First-principles data

Task: estimate the r2SCAN+rVV10 on r2SCAN geometries result for an extra yttrium atom in amorphous SiO2 with an OH content of one group per six Si atoms (E_F = E_CBM − E_g/2) (remark: not checked against measurements; the glass is a bond-switching model).
Answer: thermodynamically stable charge state 1 e

Q: What does HSE06 on r2SCAN geometries give for Bi substituting for As at an undissociated screw dislocation in GaAs in F-43m, No. 216 (Burgers vector 1/2⟨110⟩, line along ⟨110⟩, core structure: glide set, reconstructed with a double period, one defect per 16.0 Å of line) (remark: not checked against measurements)?
A: The ground-state charge of the core-segregated defect with E_F at the middle of the band gap is 0.00 e, the thermodynamically stable defect charge state in bulk, midgap Fermi level is 0.00 e and the 0/-1 charge-state transition energy at the dislocation core, referenced to the bulk valence band edge is 1.11 eV.

Q: What does PBEsol on r2SCAN geometries give for lanthanum interstitial in amorphous Al3O3N (E_F = E_CBM − E_g/2) (remark: not checked against measurements; a learned potential made the glass)?
A: The thermodynamically stable charge state is 3 e.